NbTi2 (I4/mmm), (001) facet, 13.1 Å slab by HSE06 -> mean density of states in a window of roughly ±0.2 eV centred on EF 1.446 states/eV per atom
KIrS2 (P-3m1), (11-20) surface, 11.0 Å film by MS-PBEl -> electron affinity 2.60 eV